DFT results

Formula & Space group & Case & Functional & Strain energy [meV atom⁻¹] & Uniaxial tensile stress (negative in compression) [GPa] \\
\hline
ordered Ge0.5Si0.5S2 & I-4 & -1.5% uniaxial strain along [001] & DFT-PBE & 0.381 & -0.304 \\
TiPtSi & F-43m & -1% uniaxial strain along [001] & DFT-PBE & 0.708 & -1.274 \\